Calculated properties

Q: What does HSE06 give for Ba₂VO₄ (barium vanadium oxide) (I4/mmm, #139)?
A: The computed direct gap Eg^dir is 2.88 eV and the crystallographic density Dx is 6.15 g/cm3.

Q: What does HSE06 give for CsRbNaSb (cesium rubidium sodium antimonide) (F-43m, #216)?
A: The computed direct gap Eg^dir is 1.47 eV.

Q: What does HSE06 give for Ba₃Er₄O₉ (barium erbium oxide) (R32, #155) (remark: 4f levels left out)?
A: The computed direct gap Eg^dir is 4.83 eV.

Q: What does HSE06 give for Li₂SnSe₃ (lithium tin selenide) (Cc, #9)?
A: The computed direct gap Eg^dir is 2.17 eV.

Q: What does HSEsol give for TlAlSe2 (I4/mcm)?
A: The computed direct gap Eg^dir is 0.88 eV, the computed fundamental gap including spin–orbit effects is 0.65 eV, the crystallographic density Dx is 6.38 g/cm3 and the energy relative to the most stable decomposition products is -62 meV per atom.

Task: estimate the HSEsol result for braggite PdPt₃S₄.
Answer: computed direct gap Eg^dir 1.37 eV, computed fundamental gap including spin–orbit effects 1.21 eV, crystallographic density Dx 10.25 g/cm3 and energy relative to the most stable decomposition products 17 meV per atom

Q: What does r2SCAN give for LaF₃ (lanthanum fluoride) (P6₃/mmc, #194)?
A: The computed direct gap Eg^dir is 6.84 eV.
In the lab, LaF3 (P-3c1) shows a band gap of 9.7 eV.

Q: What does HSE06 give for Cu₂AlBS₄ (I-4, #82)?
A: The computed direct gap Eg^dir is 3.00 eV.

Q: What does HSE06 give for Tl₂CN₂ (C2/m, #12)?
A: The computed direct gap Eg^dir is 2.19 eV.

Task: estimate the HSE06 result for KBiF4 (P21/m).
Answer: computed direct gap Eg^dir 6.52 eV

Task: estimate the r²SCAN+U+rVV10 result for NaMnRuBr₆ (sodium manganese ruthenium bromide) (P312, #149).
Answer: computed direct gap Eg^dir 0.56 eV

Task: estimate the HSE06 result for PaRuSb (protactinium ruthenium antimonide) (F-43m, #216).
Answer: computed direct gap Eg^dir 1.05 eV

Task: estimate the HSE06 result for Li₄Ca₂CuN₃ (lithium calcium copper nitride) (Cmmm, #65).
Answer: computed direct gap Eg^dir 1.41 eV, crystallographic density Dx 2.62 g/cm3 and energy relative to the most stable decomposition products 15 meV per atom

Task: estimate the r2SCAN result for cubic BaF2 (Fm-3m).
Answer: computed direct gap Eg^dir 7.51 eV
When it is measured, the smallest direct gap is 11.0 eV (fluorite, single crystal, Γ15-Γ1 interband transition, above exciton peak, reflection spectra).

Q: What does HSE06 give for Cs₂BaCaSb₂ (cesium barium calcium antimonide) (P-4m2, #115)?
A: The computed direct gap Eg^dir is 1.85 eV.

Q: What does HSE06 give for BaSrScTaO6 (I-4)?
A: The computed direct gap Eg^dir is 4.88 eV, the crystallographic density Dx is 6.72 g/cm3 and the energy relative to the most stable decomposition products is 12 meV per atom.